BrCl (Cmcm) by r2SCAN+D3(BJ) (remark: doubtful: it relaxed to a cell whose proportions differ from the given one's by over 8%) -> volume per atom 29 Å³/atom
ScZn<sub>4</sub>Al (F-43m, #216) by PBEsol -> volume per atom 16 Å³/atom
Sn<sub>3</sub>Si<sub>2</sub> (R3m, #160) by HISS -> volume per atom 28 Å³/atom
TaTi<sub>3</sub>C<sub>2</sub>N<sub>2</sub> (I4/mmm, #139) by vdW-DF -> volume per atom 11 Å³/atom